[hybrid DFT (HSE06)] Si-I, Au_Si-Cᵢ, charge -2, spin 1/2, about Cs symmetry, nucleus: Si with 1 C at 1.81 Å and 3 Si at 2.34 to 2.42 Å, 1.81 Å from the atom with the most spin (remark: the isotropic part lacks core polarization): eigenvalue of A(²⁹Si) closest to zero = 28.2 MHz, middle principal silicon-29 HFC value by magnitude = 30.1 MHz, ²⁹Si A-tensor eigenvalue of greatest magnitude = 30.1 MHz
[HSE06-D3//r²SCAN+rVV10] AlMe3 adsorbed on bare monoclinic HfO2(001), 0.95 intact molecules per nm² (remark: not checked against measurements; the surface is metastable, as it has a lower form; at best metastable, as a reacted form is lower in r2SCAN+rVV10): adsorption energy with respect to half a free trimethylaluminium dimer = -1.98 eV
[scalar-relativistic MP2] two-atom system of uncharged Cl and Au in free space, lowest electronic state found, head-on collision, vs. center-of-mass energy (remark: not checked against measurements): closest-approach distance at 1 eV = 1.724 Å, closest-approach distance at 3 eV = 1.658 Å, closest-approach distance at 10 eV = 1.514 Å, closest-approach distance at 30 eV = 1.318 Å, closest-approach distance at 100 eV = 1.067 Å, closest-approach distance at 300 eV = 0.843 Å
[PBEsol ΔSCF on r²SCAN+rVV10 geometries] low-cristobalite SiO₂ (101) facet terminated by single silanols at 4.9/nm², S atom (in Br2HHfS; bonded to H and Hf; accepting an H bond from O) of the adsorbed product of the step O-HfBr3* + H2S → O-HfBr2(SH)* + HBr (earlier: HfBr4 binds at O-H and loses Br as HBr), surface coverage 0.61 nm⁻² (remark: its lab check passed, but had no case like this; the product may have lower forms): BE(S 2p3/2) relative to E_vac of the surface prior to adsorption (single-line experimental calibration) = 167.94 eV
[DFT (r2SCAN)] In₁₁Ni₆La₅ [Cmmm], r²SCAN geometry, c < a < b setting: ballistic conductance per unit area across the (001) plane = 0.255 ×10¹⁵ S/m², ballistic conductance per unit area across the (100) plane = 0.112 ×10¹⁵ S/m², ballistic conductance per unit area across the (010) plane = 0.113 ×10¹⁵ S/m², ballistic conductance per unit area across the (110) plane = 0.114 ×10¹⁵ S/m², ballistic conductance per unit area across the (101) plane = 0.249 ×10¹⁵ S/m², ballistic conductance per unit area across the (011) plane = 0.249 ×10¹⁵ S/m²
[r²SCAN+rVV10] (Y, Nb) co-doped monoclinic ZrO₂ (P21/c) with 6.25% Y and 6.25% Nb on the cation sites, Zr₂₈Y₂Nb₂O₆₄ SQS supercell, one configuration, matched to the polar phase's (001) plane at -2% biaxial strain, own lowest-energy orientation (remark: not checked against measurements): shortest lattice parameter of the pseudocubic cell = 4.968 Å, bpc (apc ≤ bpc ≤ cpc) = 5.170 Å, longest pseudocubic lattice constant = 5.362 Å
[r²SCAN+rVV10] one Nb atom on free-standing monolayer 1H-WS2 with one S vacancy in the upper face, where it lands from above (remark: this method missed its lab check): height above the mid-plane of the sheet = 2.02 Å
[rev-vdW-DF2 on r²SCAN+rVV10 geometries] OSG (SiCOH) with one methyl group per three Si atoms (modeled as Si₃₀C₁₀O₅₅H₃₀), one triplet O2 molecule, one supercell's bottleneck, ring window of 8 Si + 8 O atoms, centered 1.38 Å from the nearest atom of the guest-free host, minimum contact distance d(O–H) = 2.36 Å (remark: not checked against measurements; the glass is a bond-switching model; the search can miss sites where the gas takes an electron or reacts): permeation barrier (highest point on the lowest-barrier path through the glass, relative to the free gas) = 0.54 eV, activation energy for diffusion, from the most stable site to the top of the easiest path through the glass = 0.75 eV
[ωB97X-D3(BJ)] insertion channel of the gas-phase SiCl₂ + Zn(CH₃)₂ reaction leading to Zn(SiCl₂CH₃)(CH₃): ΔS_rxn at 298 K and 1 bar = -149.4 J/(mol K), zero-point vibrational energy contribution to the heat of reaction = 9.1 kJ/mol
[harmonic transition-state theory on RPBE//rev-vdW-DF2] loss of one O atom from adsorbed CH₃CCHC(CH₂)O to the Ni/Si-terminated NiSi(111) surface, leaving CH₃CCHCCH₂* and O*: log₁₀ of the forward rate constant kf (s⁻¹) at 200 °C = 4.2, log₁₀ of the forward rate constant kf (s⁻¹) at 300 °C = 5.9, log₁₀ of the forward rate constant kf (s⁻¹) at 400 °C = 7.1, log₁₀(k_−1/s⁻¹), reverse step, per site with θ = 1 for each reacting adsorbate, T = 300 °C = -6.6
[DFT (r2SCAN)] In_Al near the a-Al₂O₃/a-InGaZn₄O₇ interface, 0.9 Å into the amorphous Al2O3 from interface 1, at a site bonded to 4 O, Fermi level at the VBM of amorphous InGaZn4O7, against tetragonal In and fcc Al (remark: one site in one model; not converged with the cell's size; not checked against measurements): ΔEf, charge state +1 = 4.78 eV
[HSE06 on r²SCAN geometries] amorphous 2:1:1 indium-gallium-zinc oxide, O atom (bonded to 1 In, 1 Ga and 1 Zn; to 2 In, 1 Ga and 1 Zn without the defect; 2.71 Å from the defect) at interstitial H (charge -1; as a hydroxyl; nearest metals In at 2.7 Å, In at 2.8 Å, In at 2.9 Å, Ga at 2.9 Å and Ga at 2.9 Å) (remark: such values missed their lab check; a learned potential made the glass; metals trap two of the electrons, and in HSE06 such forms are almost never as stable as charge +1; includes a lasting rearrangement of the glass): ¹⁷O quadrupole coupling C_Q (eQV_zz/h) = -4.26 MHz